Calculations on Cs3TaS4 (cesium tantalum sulfide) (Pnma, orthorhombic) with r²SCAN+rVV10 yield a constant-volume specific heat (Cv, 298 K) of 0.263 kJ/(kg K).
Calculations on Ba3Y2F12 (barium yttrium fluoride) (P4/mbm, tetragonal) with r2SCAN yield a constant-volume specific heat (Cv, 298 K) of 0.463 kJ/(kg K).